zinc-blende gallium monoarsenide, Mg–Se complex (Mg<sub>Ga</sub>–Se<sub>As</sub>), charge state 0 / DFT (r2SCAN) (remark: such values missed their lab check; one k-point can split like atoms by about 0.3 eV) / ΔE<sub>B</sub>(As 3d) relative to the perfect crystal (initial state, mean of 3 atoms 3.2 Å from the defect centre) -0.52 eV / ΔE<sub>B</sub>(As 3d) relative to the perfect crystal (initial state, mean of 5 atoms 4.2 Å from the defect centre) 0.08 eV / ΔE<sub>B</sub>(As 3d) relative to the perfect crystal (initial state, mean of 3 atoms 5.0 Å from the defect centre) 0.10 eV